Computed values

[HSE06] BaAg2O2 in I41/amd: formation enthalpy = -1.13 eV per atom